DFT results

Ti2Pt3 (Cmcm) by MEAM (force field) => atomic volume 15.6 Å³ per atom